Computed values

compound & space group & case & theory & computed VBM–CBM gap [eV] \\
\hline
monoclinic In$_{4}$N$_{3}$Sb & Pm & - & MS2 & 0.00 \\
rhombohedral Cd$_{5}$S$_{4}$Se & R3m & at 8 GPa & r²SCAN & 1.40 \\